Computed values

MnPd [C2/m]
functional: PBEsol
near-Fermi-level density of states (DOS, window half-width ≈ 0.4 eV): 0.738 states/eV per atom
maximum local spin moment: 3.538 μ_B
experiment: MnPd (CuAuI type, P4/mmm): ordered moment = 4.4 μB (for Mn, 298 K, neutron diffraction)